First-principles data

compound, space group, case, theory, remark, result
bixbyite In2O3, Ia-3, "Mg on In's site next to Zn on In's site, charge -1, spin 1/2, on the In site with 6 O at a mean 2.18 Å and the In site with 6 O at a mean 2.19 Å, about C1 symmetry, nucleus: In with 6 O at 2.13 to 2.25 Å, 4.8 Å from the atom with the most spin", PBEsol on HSE06 geometries, "this charge is never the stable one; the sign means little, as η is near 1", ¹¹⁵In nuclear quadrupole coupling constant 98.3 MHz
gas-phase dissociative ionization e⁻ + Zr(OMe)4(NHMe2) → Zr(OMe)3(NHMe2)⁺ + OCH3 + 2 e⁻, -, -, ωB97M-V//ωB97X-D3(BJ), not checked against measurements, thermochemical onset at 0 K 8.97 eV
ligand-exchange pathway from SiHCl3 + BBr3 to SiHBrCl2 + BBr2Cl in the gas phase, -, -, PBE0-D3(BJ)//ωB97X-D3(BJ), not checked against measurements, enthalpy of reaction at 298 K -5.4 kJ mol⁻¹
rock-salt PbSe, Fm-3m, interstitial As, DD-RSH-CAM, "a lower state may be missing; spin-orbit coupling matters here, and is left out; this method missed its lab check", E(+/-) - E_VBM 0.31 eV; E_CBM - E(+/-) 0.23 eV
monoclinic HfO2, P21/c, "Sn on Hf's site next to interstitial Li, charge 0, spin 1/2, about C1 symmetry, nucleus: O with 3 Hf at 2.15 to 2.23 Å and 1 Sn at 2.17 Å, 2.17 Å from the atom with the most spin", PBEsol on HSE06 geometries, this charge is never the stable one, isotropic part of the ¹⁷O hyperfine tensor -49.6 MHz; electron–nuclear dipolar coupling constant T for ¹⁷O (A∥ = A_iso + 2T) -9.44 MHz; quadrupolar coupling constant χ of oxygen-17 -1.43 MHz; net spin within the atom's Voronoi cell 0.071 electrons
4H-SiC(0001) with a monolayer of H (one on each outermost Si atom), -, "etch step (*C)SiF3 + HF(g) + H2O(g) → *CH + H2O(g) + SiF4(g) (HF breaking the last Si-C back bond, with H2O as the proton's relay; once the site has reacted with 2 HF), 0.98 nm² surface cell", r²SCAN+rVV10, not checked against measurements; may include the relief of strain in an etched pit; on the hexagonally stacked one of this polytype's two terraces, relative energy of the separated products (separated reactants = 0) -3.09 eV; energy of reaction from infinitely separated reactants to surface-bound products prior to desorption -3.78 eV; ΔE_des for removal of both gas-phase products 0.69 eV
first intermediate in the aqueous cleavage of the Ge-Ge bond of Ge(GeH3)(OH)2-GeH3 (a cluster model of germanium) by OH⁻, -, "1 further explicit water, etchant at 1 mol/L, associative path; at this point: adduct", B3LYP-D4/C-PCM, -, Ge(central)–Ge(leaving) bond length 2.454 Å
gaseous Ni(CO)3(NCMe), -, name: (acetonitrile)tricarbonylnickel, binary-encounter-Bethe (BEB) theory on G0W0 levels//ωB97X-D3(BJ), not checked against measurements, "σ_ion (total, electron impact, 50 eV) 17.7 Å²; σ_ion (total, electron impact, 70 eV) 19.7 Å²; σ_ion (total, electron impact, 100 eV) 20.3 Å²; σ_ion (total, electron impact, 200 eV) 17.7 Å²; σ_ion (total, electron impact, 500 eV) 11.5 Å²; σ_ion (total, electron impact, 1000 eV) 7.26 Å²"
reaction Ir(Me-amd)(CO)2* → Ir(Me-amd)(CO)* + CO* on Ir(111) precovered with 1.9 Me-amd per nm², -, "1.61 nm² cell, Me-amd: N,N'-dimethylacetamidinate", rev-vdW-DF2, -, "Ir–C distance in the transition state, breaking bond 2.66 Å; imaginary frequency of the transition state (magnitude, rigid slab) 35 cm^-1; net Bader charge on the adsorbate in the activated complex -0.54 e; ZPVE correction to the forward barrier height 0.00 eV"
gaseous Fe(CO)4(NMe3)⁺, -, "doublet, cation of: tetracarbonyl(trimethylamine)iron", ωB97X-D3(BJ), -, minimum Fe–C distance between central atom and ligand 1.851 Å; longest Fe(center)–C(ligand) distance 1.923 Å; distance between the iron and nitrogen atoms 2.083 Å; smallest C–Fe–C bond angle 87 deg; largest carbon–iron–carbon bond angle 165 deg; smallest carbon–iron–nitrogen angle 92 deg
cubic scandium oxide, Ia-3, palladium interstitial defect, DD-RSH-CAM, a lower state may be missing; less sure for a partly filled d or f shell; a charge may not be stable; the host's gap may be too wide; this method missed its lab check, E(4+/3+) - E_VBM 1.73 eV; E_CBM - E(4+/3+) 5.55 eV; E(3+/2+) - E_VBM 1.81 eV; E_CBM - E(3+/2+) 5.47 eV
O-vacancy–F complex near the interface of Hf0.5Zr0.5O2 on SiO2 on Si(001), -, "0.1 Å on the Hf0.5Zr0.5O2 side of interface 2, the first interface of SiO2 with Hf0.5Zr0.5O2", DFT (r2SCAN), one site in one model; shallow levels aren't counted, thermodynamically stable charge state across the entire band gap of Si 1 e
luzonite Ga0.75Al0.25As, -, "silver interstitial defect, chemically ordered alloy", r²SCAN with HSE06 band edges, a lower state may be missing; the guest may have taken a host atom's site; less sure for a partly filled d or f shell, E(+/-) - E_VBM 1.45 eV; E_CBM - E(+/-) 0.22 eV
"vacancy-compensated Y-doped Pca2₁ ZrO2, Y on 12.5% of cation sites and vacancies on 3.12% of O sites", -, "epitaxially strained to the (001) plane of the polar phase at -2% biaxial strain, in its own lowest-energy orientation, single Zr28Y4O62 SQS", HSE06 on r²SCAN+rVV10 geometries, not checked against measurements, theoretical band gap (counting any defect levels) 4.97 eV
amorphous In-Ga-O with In:Ga = 2:1, -, "O atom (neighbours Ga at 1.85 Å (which has 4 O), In at 2.10 Å (5 O), In at 2.30 Å (5 O); 2.93 Å from the defect) at an O vacancy holding one H (charge -1; as H on metal; the missing O was bonded to 2 In and 2 Ga; nearest metals In at 1.9 Å, Ga at 2.1 Å, In at 2.2 Å, Ga at 2.3 Å and Ga at 3.4 Å)", DFT (r2SCAN), "such values missed their lab check; a learned potential made the glass; it may ionize in a larger cell; metals trap two of the electrons, and in HSE06 such forms are almost never as stable as charge +1; includes a lasting rearrangement of the glass", NQCC C_Q for ¹⁷O 4.93 MHz; quadrupolar asymmetry 0.38
gallium arsenide (GaAs), -, "tungsten interstitial defect, charge +2, spin 1, about C3v symmetry, nucleus: Ga with 4 As at 2.44 to 2.48 Å, 4.72 Å from the atom with the most spin, mean of 6 alike", PBEsol on HSE06 geometries, the isotropic part lacks core polarization, gallium-69 contact hyperfine constant 10.6 MHz; anisotropic part (A∥ − a_iso)/2 of the ⁶⁹Ga hyperfine interaction 0.82 MHz
aqueous etch step in which F⁻ breaks the Si-O bond of Si(OH)F2-OH, -, "1 M etchant, 3 more waters treated explicitly, associative channel", PBE0-D3(BJ)/SMD//B3LYP-D4, this method missed its lab check; the change with temperature is unreliable, log10 of the Eyring rate constant per bond (s⁻¹) at 80 °C and 1 M etchant 1.6
Si2CN4, Aea2, interstitial Mo, G₀W₀@r²SCAN + r²SCAN relaxation energies, a lower state may be missing; less sure for a partly filled d or f shell; an unsure finite-size correction; the host's gap may be too narrow; not converged with the cell's size; not checked against measurements, E(2+/+) - E_VBM 1.72 eV
Pca2₁ Hf0.5Zr0.5O2, -, "(011) epitaxial film, biaxial strain of -3%, alloy modelled by one Hf16Zr16O64 SQS, spatially uniform switching where the spacer layers turn polar and the polar layers turn into spacers", r²SCAN+rVV10, -, volume per cation site at the transition state 32.64 Å3; theoretical band gap (at the transition state) 4.67 eV
third intermediate in the aqueous oxidation of the Ge-Si bond of Ge(OH)3-SiH3 (a cluster model of SiGe) by peracetic acid with HF, -, "3 further explicit waters, etchant at 1 mol/L, its parts already together, multistep oxidation; at this point: with the bond whole", B3LYP-D4/C-PCM, -, Ge–Si distance to the leaving group 2.460 Å
"the aqueous oxidation of the Si-Si bond of Si(OH)-Si at a corner of a ten-atom cage cut from silicon and capped with H, as on a (111) face (a cluster model of silicon) by H2O2 with HCl", -, "3 further explicit waters, etchant at 1 mol/L, its parts already together, an alternative to the lowest path found, one-step oxidation", r²SCAN-D4/SMD//B3LYP-D4, this method missed its lab check, Δ‡G at 25 °C (greatest increase from the reactants or any preceding local minimum) 74.2 kJ mol⁻¹
amorphous In-Ga-O with In:Ga = 1:5, -, "In atom (bonded to 6 O; 3.70 Å from the defect) at an O vacancy with one H 3.2 Å away (charge -1; as H on metal; the missing O was bonded to 3 Ga; the metals nearest to the vacant site are Ga at 1.6 Å, In at 1.8 Å, Ga at 2.1 Å, Ga at 3.1 Å and Ga at 3.4 Å)", LAK on r²SCAN geometries, "such values missed their lab check, which had only other elements; a learned potential made the glass; metals trap two of the electrons, and in HSE06 such forms are almost never as stable as charge +1; the sign means little, as η is near 1", ¹¹⁵In quadrupole coupling C_Q (eQV_zz/h) 219 MHz
reaction Mo(N(CH3)2)4(NH3)* → Mo(N(CH3)2)3(NH3)* + N(CH3)2* on Mo/N-terminated β-Mo2N(001), -, -, harmonic transition-state theory on r²SCAN+rVV10//rev-vdW-DF2, "the same calculation in rev-vdW-DF2 missed its lab check on barriers; may include the slab's own magnetism; only an estimate, as no saddle converged", log10 k_f(200 °C) in s⁻¹ 9.0; log10 k_f(300 °C) in s⁻¹ 9.7; log10 k_f(400 °C) in s⁻¹ 10.2
cubic boron nitride (BN), F-43m, "missing nitrogen atom, spin magnetic moments of 0 and 1 μB in charge states +3 and +2, respectively", DD-r²SCAN, -, mass-weighted displacement ΔQ between charge states +3 and +2 0.88 amu^½ Å; largest shift in atomic position between the relaxed +3 and +2 charge states 0.12 Å
Al(C2H5)2F adsorbed on Al-terminated Ni2Al3(10-11), -, -, rev-vdW-DF2, this method missed its lab check on binding energies, harmonic Gibbs free energy of adsorption at 10 Pa and 200 °C -0.53 eV; harmonic Gibbs free energy of adsorption at 10 Pa and 300 °C -0.26 eV; harmonic Gibbs free energy of adsorption at 10 Pa and 400 °C 0.02 eV
complex of one oxygen vacancy and 2 fluorine atoms near the interface of amorphous Al2O3 with the β-Ga2O3(-201) substrate, -, "z = 0.7 Å into amorphous Al2O3, with z = 0 at interface 2", hybrid DFT (HSE06), one site in one model; shallow levels aren't counted; includes a wider rearrangement of the stack, equilibrium charge state for E_F at E_V of β-Ga2O3 1 e; most stable charge state q with Fermi level at the conduction-band minimum of β-Ga2O3 0.00 e
amorphous In-Ga-Zn oxide (In:Ga:Zn = 4:1:1), -, "In atom (bonded to 5 O; 3.44 Å from the defect) at an O vacancy with one H 3.5 Å away (charge -1; as H on metal; the missing O was bonded to 2 In and 1 Ga; the metals nearest to the vacant site are In at 1.7 Å, In at 1.8 Å, In at 2.1 Å, In at 3.0 Å and In at 3.6 Å)", DFT (r2SCAN), "not checked against measurements; a learned potential made the glass; it may ionize in a larger cell; metals trap two of the electrons, and in HSE06 such forms are almost never as stable as charge +1; without the cell's charged background, about 0.2 eV higher per unit of positive charge; with the core hole its sign may differ", "In 1s binding energy shift in the initial-state approximation, relative to the In mean in the pristine film -0.02 eV; initial-state ΔBE(In 1s) vs. the same atom without the defect -0.15 eV"
CoSi, P213, He trapped at a vacancy of Si, r²SCAN+rVV10 on rescaled r²SCAN geometries, not checked against measurements, log₁₀ c_v for 50% He trapping at 100 °C (c_v in vacancies per host atom) -54.6; log₁₀ c_v for 50% He trapping at 400 °C (c_v in vacancies per host atom) -30.1; log₁₀ c_v for 50% He trapping at 800 °C (c_v in vacancies per host atom) -18.8
"cleavage of the Si-N bond in Si(NH2)2(OH)-NHSiH3, a cluster model of silicon nitride, by NH2OH via its O atom, in water", -, "1 M etchant, 3 more waters treated explicitly, associative channel", LC-ωPBE-D3(BJ)/SMD//B3LYP-D4, "this method missed its lab check; a deeper minimum may come first, from which it would be higher; ωB97M-V's Si-N barriers are far below those from measured etch rates", log10 of the Eyring rate constant per bond (s⁻¹) at 25 °C and 1 M etchant 2.5
SiI2OH* → SiI2* + OH* on the Si-terminated (10-11) surface of hexagonal MoSi2, -, -, harmonic transition-state theory on optB88-vdW//rev-vdW-DF2, the same calculation in rev-vdW-DF2 missed its lab check on barriers; the surface itself rearranges, "300 °C reverse rate constant per site at unit coverages, log10(k/s⁻¹) 8.9"
Al2SiO5/GaN(0001) interface, -, O atom (bonded to 1 Si at 1.66 Å and 1 Al at 1.70 Å with an angle of 148°; 3.3 Å from the defect's centre; 1.2 Å into the amorphous Al2SiO5 from the interface at the N face (000-1) of GaN) at an N dangling bond (backed by three Ga) with O in place of the N (charge 0; 1.2 Å into the GaN from the interface at the N face (000-1) of GaN) in a stack, r²SCAN ΔSCF on HSE06 geometries, atoms' shifts narrowly missed their lab check; one small model of the interface, ΔE_B(O 1s) relative to the same atom in the defect-free system -0.07 eV
aqueous oxidation of the Si-Si bond of SiF3-SiH2BH3⁻ (a cluster model of boron-doped silicon) by HO2⁻, -, "stepwise oxidative pathway, 1 M etchant, 3 added explicit waters", ωB97M-V/C-PCM//B3LYP-D4, "this method missed its lab check; no saddle was found, so a constrained structure stands in for it; continuum solvation is poor at so high a charge", "first transition-state free energy referenced to the reactants at infinite separation (silicon–oxygen bond formation, 25 °C) 34.4 kJ mol⁻¹"